Sb4SSe2Te3 (Cm) / r²SCAN+D3(BJ) / mean interlayer d-spacing 9.956 angstrom
Bi2Sb4Se6Te3 (C2/m) / PBE+D3(BJ) / mean interlayer d-spacing 9.588 angstrom
HfZrS4 (P2/m) / PBE+D3(BJ) / mean interlayer d-spacing 5.735 angstrom
monoclinic WSSe (No. 6) / PBE+D3(BJ) / mean interlayer d-spacing 6.246 angstrom
monoclinic Ge2AsP (No. 8) / PBE+D3(BJ) / mean interlayer d-spacing 6.215 angstrom
monoclinic BiSc3SeTe5 (No. 8) / PBE+D3(BJ) / mean interlayer d-spacing 9.982 angstrom
monoclinic ZrTiSe4 (No. 10) / PBE+D3(BJ) / mean interlayer d-spacing 5.930 angstrom
monoclinic Bi2Sb2Se3Te3 (No. 12) / PBE+D3(BJ) / mean interlayer d-spacing 9.695 angstrom